DFT results

1. HfZrW2C4 (C2/m), neutral Zr-on-W antisite, 32-atom cell: r2SCAN mean outward shift of the defect site's first shell of neighbours 0.057 Å, largest shift of a host atom 0.067 Å
2. Ba3Rh2O7 (I4/mmm), V(O)⁰ (site 2 of 3), 24-atom simulation cell: r2SCAN mean outward shift of the defect site's first shell of neighbours -0.110 Å, largest shift of a host atom 0.181 Å
3. Sc3Cu6Ga5 (C2/m), V(Cu)⁰ (next to 5 Cu, 4 Ga and 2 Sc), 28-atom simulation cell: r2SCAN mean outward shift of the defect site's first shell of neighbours -0.064 Å, largest shift of a host atom 0.439 Å
4. HfZrVS6 (R3), Vac(Hf)⁰, 36-atom simulation cell: r²SCAN+D3(BJ) mean outward shift of the defect site's first shell of neighbours 0.030 Å, largest shift of a host atom 0.287 Å